Crystal	Theory	Result
matlockite-type GdOCl	r2SCAN meta-GGA	net magnetic moment μ 0.00 μB per atom
10 µm thick 4H-GaN layer with a doping concentration of 1 × 10¹⁶ cm⁻³	VASP (PBE)	V_(BR) 1220 V; log10 of the tunneling current density at breakdown 0.169 A/cm²; drift velocity of electrons at the breakdown electric field 0.958 10⁷ cm/s; impact ionisation threshold for holes 2.98 eV